- orthorhombic Y-Zn-Ga compound Y₆Zn₂Ga [Immm, #71]: r²SCAN number of 4d electrons per yttrium atom in filled states 2.1, occupied Y 4d band center relative to the Fermi level -1.22 eV, number of 3d electrons per zinc atom in filled states 9.9, occupied Zn 3d band center relative to the Fermi level -7.18 eV, number of 4s electrons per gallium atom in filled states 1.3, occupied Ga 4s band center relative to the Fermi level -6.14 eV
- monoclinic Ni-Pd-Sn compound NiPd₂Sn₄ [C2/m, #12]: r²SCAN number of 3d electrons per nickel atom in filled states 8.9, occupied Ni 3d band center relative to the Fermi level -1.98 eV, number of 4d electrons per palladium atom in filled states 9.3, occupied Pd 4d band center relative to the Fermi level -3.55 eV, number of 5s electrons per tin atom in filled states 1.5, occupied Sn 5s band center relative to the Fermi level -7.26 eV
- rhombohedral lanthanum ruthenium germanide (La₂Ru₃Ge) [R-3m, #166]: r²SCAN number of 5d electrons per lanthanum atom in filled states 2.2, occupied La 5d band center relative to the Fermi level -2.43 eV, number of 4f electrons per lanthanum atom in filled states 0.3, occupied La 4f band center relative to the Fermi level -1.49 eV, number of 4d electrons per ruthenium atom in filled states 7.4, occupied Ru 4d band center relative to the Fermi level -1.87 eV
- rhombohedral potassium lanthanum titanium sulfide (K₃La₃TiS₈) [R-3m, #166]: r²SCAN+rVV10 number of 3p electrons per potassium atom in filled states 6.0, centre of gravity of the occupied K 3p states with respect to the top of the valence band -12.59 eV, number of 5d electrons per lanthanum atom in filled states 1.7, number of 4f electrons per lanthanum atom in filled states 0.2, centre of gravity of the occupied La 4f states with respect to the top of the valence band -0.81 eV, number of 3d electrons per titanium atom in filled states 2.5